Compound & System & Theory & Remark & Result \\
\hline
single Sn adatom on a free-standing pristine 1T-ZrS$_2$ monolayer & - & RPBE on r2SCAN+rVV10 geometries & the same calculation in r2SCAN+rVV10 missed its lab check; may not be converged & depth of the deepest binding site below the free-atom energy (positive if bound) 2.09 eV; penetration transition-state energy vs. free atom 1.76 eV \\
non-crystalline SiO$_2$ with free OH at an areal density of 1.4 nm⁻² & etch step (*O)3Si(OH) + HF(g) + H2O(g) → (*O)2SiF(OH) + *OH + H2O(g) (HF breaking the Si-O back bond, with H2O as the proton's relay), reacting Si initially has O nearest neighbors at 1.62, 1.63, 1.65 and 1.66 Å and loses its bond to the one at 1.66 Å, 1.45 nm² cell & r2SCAN+rVV10 & this method missed its lab check on barriers; one patch of a glass that a learned potential made; one site of one small amorphous model; other bonds change too; the surface is metastable, as it has a lower form & maximum energy increase from any state to any later state along the reaction path, counting desorption 0.70 eV \\